Computed values

crystal, symmetry, functional, aggregate shear-wave velocity VS [km/s], elastic-constant Debye temperature TD [K]
SrCaZr2O6, Cmmm, DFT-PBE, 4.280, 589.0